According to r2SCAN, Au2GaAlO4 (P-3m1) has a shear modulus of 68 GPa and an E of 181 GPa. According to r2SCAN, a (001) slab of Ca2AgN (Cmcm) (remark: on (001), N next to Ca, H to N) has a r2SCAN dissociative adsorption energy of NH3 (adjacent fragments) of -1.66 eV. At the r2SCAN+rVV10 level, the (110) surface of La2YAlO6 (Cmc21) shows an E_vac − E_VBM (semilocal DFT) of 4.81 eV and an electron affinity (semilocal DFT) of 0.33 eV. According to r2SCAN, DyRuSi2 (Immm) has a shear modulus of 53 GPa and an E of 142 GPa. According to r2SCAN, Ta5Cr2C5 (I4/mmm) (NSP calculation) has a mean atomic volume of 11.3 Å3/atom. According to r2SCAN+rVV10, Ba2AgAsSe (P63/mmc) has a calculated density of 5.80 g cm⁻³, a decomposition energy ΔE_d (compound minus competing phases) of 3 meV atom⁻¹ and a cohesive energy E_c of 4.20 eV/atom. At the the single-layer tool (HSE06, on r2SCAN+rVV10's structure) level, BiInSe2 (P21/m) (orbitals: Bi In Se) shows an isolated monolayer bandgap (HSE06) of 0.99 eV. According to r2SCAN, Ni3N (P6322) has a calculated density of 8.22 g cm⁻³, a decomposition energy ΔE_d (compound minus competing phases) of 31 meV atom⁻¹, a cohesive energy E_c of 4.66 eV/atom and a density of states at the Fermi level of 0.53 per eV per atom. In the lab, Ni3N (hexagonal, P6322) shows a density of 7.66 g/cm³.